hybrid DFT (HSE06) gives a technetium-on-indium substitution in InP (indium(III) phosphide) (net magnetization 1 μB (q = +1), 0 μB (q = 0)) (remark: such barriers missed their lab check, and real ones can be far lower) a classical electron capture barrier at charge +1 from the configuration coordinate diagram of 1.55 eV, a non-radiative electron-capture barrier by Marcus theory, starting from charge state +1 of 1.80 eV and an activation barrier for capture of a hole at charge 0, Marcus model of 0.21 eV. PW6B95-D3(BJ)//ωB97X-D3(BJ) predicts that Rh(Me-amd)(CO)2 + CH3SH → Rh(CH3S)(CO)2 + HMe-amd (gas phase) (HMe-amd: N,N'-dimethylacetamidine, Me-amd: N,N'-dimethylacetamidinate) (remark: the same calculation in ωB97M-V missed its lab check on activation energies; the saddle lies below the separated products) has a ΔH‡(298 K) relative to separated reactants on the singlet surface of 18.7 kJ/mol. PBEsol ΔSCF on r2SCAN+rVV10 geometries predicts that a surface Ge atom (bonded to 3 Ge, and to S of the adsorbate; 0.6 Å below the adsorbate-free surface's top heavy atom) beside intact adsorbed BuSH on pristine p(2×2)-reconstructed Ge(100) with buckled dimers (adsorption density 0.78 nm⁻²) (remark: its lab check passed, but had no case like this; a 3p hole stands in for the 3d one) has a Ge 3d5/2 core-level binding energy (CLBE, from the surface's pre-adsorption vacuum level, aligned to one measured peak) of 34.12 eV and a Ge 3d5/2 relative binding energy (substrate line set to zero) of 0.29 eV. LC-ωPBE-D3(BJ)/SMD//B3LYP-D4 predicts that hydrolytic Ge–O scission in aqueous acid (H3O⁺) of the Ge(OH)3-OSiH3 cluster representing the oxide of SiGe (4 extra explicit H2O, [etchant] = 1 M, associative pathway) (remark: this method missed its lab check; probably too high, as the hydronium must stay beside the bond) has a Δ‡G at 25 °C (greatest increase from the reactants or any preceding local minimum) of 58.0 kJ/mol and a per-bond log10 TST rate (rate in s⁻¹) for 1 M etchant at T = 25 °C of 2.6. r2SCAN+rVV10 predicts that the band of the bend of OH bonded to Si (mixed with the Si-O stretch of OH bonded to Si; motion of the slab's own bonds; the 2nd highest in wavenumber of 3 such; one mode per cell) at the reacting site before the step Ge-O-H* + Hf(NMe2)4 → Ge-O-Hf(NMe2)3* + HNMe2 (earlier: GeCl4 binds at O-H and loses Cl as HCl, then H2O replaces the grafted group's Cl with OH, releasing HCl (three times)) on α-cristobalite SiO2(101) slab bearing 4.9 single silanols (≡Si-OH) per square nanometer of surface (lateral cell size 1.6 nm²) (remark: such values missed their lab check in r2SCAN+rVV10) has a band position (harmonic approximation) of 1004 cm-1. r2SCAN (VASP) predicts that Al on Au's site at the coherent twin boundary on (111) in Au (Fm-3m) has a Bader charge of Al at the site nearest the fault plane of 1.8 e, a distance from Al on the site closest to the fault plane to its nearest Au neighbor of 2.866 Å, an off-site shift Δr(Al) at the site closest to the fault of 0.00 Å, a Q_Bader(Al), far from the fault of 1.8 e, a shortest nearest-neighbour distance d(Al–Au) at a site remote from the fault of 2.863 Å and a distance of the Al atom from its ideal site in the bulk-like region far from the fault of 0.00 Å. DD-PBE0 on HSE06 geometries gives a scandium-on-hafnium substitution in HfSiO4 (hafnium orthosilicate) (#141) (charge +1, spin 1, about C1 symmetry, nucleus: O with 1 Si at 1.60 Å, 1 Hf at 2.19 Å and 1 Sc at 2.29 Å, 2.73 Å from the atom with the most spin) (remark: a lower, rearranged state exists) a ¹⁷O isotropic hyperfine coupling constant of -5.50 MHz, an anisotropic ¹⁷O hyperfine coupling constant b (A∥ = a + 2b) of -4.13 MHz and a local spin population from Voronoi analysis of 0.080 electrons. B3LYP-D4/C-PCM predicts that the first transition state in the aqueous cleavage of the Nb-N bond of NbO(OH)2-NHNbO(OH)2 (a cluster model of the oxidised surface of a nitride of Nb) by HF2⁻ (3 further explicit waters, etchant at 1 mol/L, a path on which the metal first binds the new group; at this point: Nb-F forms) has an absolute value of the imaginary frequency of 122 cm-1 and a bond angle between the attacking and departing groups of 85 degrees. LAK on r2SCAN geometries predicts that a Zn atom (bonded to 4 O; 2.40 Å from the defect) at interstitial H (charge -1; as a hydroxyl; nearest metals Zn at 2.3 Å, Zn at 2.4 Å, Ga at 2.6 Å, Zn at 2.9 Å and Ga at 2.9 Å) in non-crystalline Ga-Zn oxide of metal composition Ga:Zn = 1:1 (remark: such values missed their lab check; a learned potential made the glass; metals trap two of the electrons; includes a lasting rearrangement of the glass) has a ⁶⁷Zn quadrupolar coupling constant C_Q of -8.4 MHz. HSE06 ΔSCF on r2SCAN+rVV10 geometries predicts that a surface Al atom (bonded to 3 O, and to Cl of the adsorbate; 0.4 Å above the adsorbate-free surface's top heavy atom) beside reacted WOCl4 (split into Cl2OW (on Al and O) and 2 × Cl (on Al)) on bare α-Al2O3(0001) (coverage 0.73 per nm²) (remark: its lab check passed, but had no case like this; its calibration, in a metal, may not carry over; other products may be lower) has an Al 2p3/2 core-level binding energy (CLBE, from the surface's pre-adsorption vacuum level, aligned to one measured peak) of 79.03 eV. PBEsol on HSE06 geometries predicts that interstitial Ir in monoclinic HfO2 (P21/c) (charge +2, spin 1/2, about Ci symmetry, nucleus: Hf with 7 O at 2.04 to 2.25 Å and 1 Ir at 2.58 Å, 2.58 Å from the atom with the most spin, mean of 2 alike) (remark: hardly checked against measurements for such a metal; the isotropic part lacks core polarization) has a Hf-177 isotropic HFCC of -3.66 MHz and an axial part (A∥ − A_iso)/2 of the ¹⁷⁷Hf hyperfine tensor of 0.55 MHz. ωB97X-D3(BJ) predicts that gaseous Sc(CH3NC(CH2)NCH3)Cp2 has an electric dipole magnitude of 2.46 D. PBEsol on r2SCAN geometries predicts that beryllium diffusion by exchange with a vacancy in ScAl (#221) (on the Al sublattice, in a pair with one Al vacancy) (remark: not checked against measurements; the whole cell distorts, so it may depend on the cell's size; an upper bound; activation energies built on it missed their lab check) has a migration barrier in all three dimensions of 2.61 eV and a maximum saddle-point energy of the dopant-moving jumps, with the lowest dopant–vacancy pair as zero of 2.48 eV. r2SCAN on HSE06 geometries predicts that an yttrium-on-titanium substitution adjacent to an aluminum-on-titanium substitution in anatase titania (charge -1, spin 1/2, about Cs symmetry, nucleus: Ti with 6 O at 1.83 to 2.16 Å, 2.16 Å from the atom with the most spin) (remark: this charge is never the stable one) has a ⁴⁷Ti QCC of 32.7 MHz and a local spin population from Voronoi analysis of -0.020 electrons. HISS gives an N vacancy decorated with 2 H atoms in the interfacial region of Si3N4 on Si(001) (0.3 angstroms inside the Si3N4 (amorphous) from interface 1) (remark: one site in one model; the defect moves or rebonds away from this site; not checked against measurements) a total detachment energy of 2 H to free atoms at unchanged charge state -1 of 6.91 eV and a binding energy vs. 2 free H atoms (bound if > 0), Fermi energy at the conduction-band minimum of Si of 6.91 eV. collision theory for hard spheres 5 Å across predicts that the exchange reaction Ta(CH3)2Cl3(g) + Al(CH3)3(g) → Ta(CH3)3Cl2(g) + Al(CH3)2Cl(g) (remark: not checked against measurements; no saddle was found, and the real rate may be far lower) has a log10 of an upper limit on the rate constant (cm³ molecule⁻¹ s⁻¹) at 100 °C in the high-pressure limit of -9.5, a log10 of an upper limit on the rate constant (cm³ molecule⁻¹ s⁻¹) at 200 °C in the high-pressure limit of -9.5, a log10 of an upper limit on the rate constant (cm³ molecule⁻¹ s⁻¹) at 300 °C in the high-pressure limit of -9.5 and a log10 of an upper limit on the rate constant (cm³ molecule⁻¹ s⁻¹) at 400 °C in the high-pressure limit of -9.4. HISS gives a Ga vacancy near the interface of SiO2 on GaN(1-100) (0.6 Å into the GaN from interface 2, at a site bonded to 3 N + 1 O) (remark: one site in one model; includes a wider rearrangement of the stack; the carrier is trapped on other atoms nearby; not converged with the cell's size; the same calculation in HSE06 missed its lab check) an effective correlation energy U_eff at charge state +2 of -0.38 eV, an effective correlation energy U_eff at charge state +1 of 1.51 eV and an effective correlation energy U_eff at charge state 0 of 1.34 eV. DFT (r2SCAN) gives interstitial H near the interface of HfSiO4 on Si(001) (7.6 Å into the amorphous HfSiO4 from interface 2, the lower (001) face of Si against HfSiO4, bonded to 1 O at charge +1, bonded to 1 Si at charge -1) (remark: one site in one model; shallow levels aren't counted) a most stable defect charge state with the Fermi energy at the top of the silicon valence band of 1 e and a stable charge state at the Si CBM of -1 e. HSE06-D3(BJ)//r2SCAN+rVV10 gives the reaction Te (adatom) + P (top layer) → Te (top layer) + P (adatom) (an adatom's exchange into the top layer) on clean InP(110) surface (1.47 nm² slab cell) (remark: not checked against measurements) an energy of reaction of 0.33 eV. TASK on r2SCAN geometries gives CdTe (F-43m) with Al replacing 3.12% of the Cd atoms (4.5×10²⁰ cm⁻³) (periodic doping, neutral charge state, lattice vectors held at pristine r2SCAN+rVV10 values, SOC off) (remark: not checked against measurements) a v_doped/v_undoped (band velocity at the Fermi surface, supercell folding corrected) of 0.98, a spectral weight retained by the unfolded band at EF of 95 %, an Al contribution to the band at the Fermi level of 2.7 % and a wavefunction weight of the undoped band on the replaced atom at kF of 1.6 %. RPBE predicts that Ti solute at the Σ9 (221)[1-10] STGB in bcc W (solute coverage 1.11 atoms/nm²) (remark: the same calculation in r2SCAN missed its lab check) has a ΔE_seg of the lowest-energy segregation site vs. the most stable bulk W site (negative = favourable) of -0.15 eV. r2SCAN ΔSCF gives a hydrogen interstitial adjacent to a lanthanum-on-zirconium substitution in ordered Hf0.5Zr0.5O2 (#7) (polar orthorhombic phase, Hf and Zr in alternate (001) planes, charge -2, atom: Zr with 7 O at 2.10 to 2.34 Å and 1 H at 2.12 Å, 2.1 Å from the defect) (remark: such values missed their lab check, which had only other elements) a Zr 3d binding energy shift with respect to the pristine bulk of -0.39 eV, an initial-state term of ΔEB(Zr 3d) (defective minus perfect crystal) of -0.23 eV and a ΔEB(Zr 3d) due to final-state effects (vs. the pristine host) of -0.16 eV. PW6B95-D3(BJ)//ωB97X-D3(BJ) predicts that the gas-phase conversion of ScCl3 to Sc(PH2)Cl2 via protonolysis by PH3 with release of HCl (remark: the same calculation in ωB97M-V missed its lab check on transition metals' reaction enthalpies) has a 298 K reaction enthalpy of 156.1 kJ/mol. rev-vdW-DF2 with HSE06 band edges predicts that interstitial Mo in rhombohedral Bi2Te3 (R-3m) (with the pure elements as reservoirs) (remark: a lower state may be missing; not checked against measurements) has an energy of defect formation with the Fermi level at the gap centre of 2.08 eV and a defect charge state q (EF at midgap) of 3 e.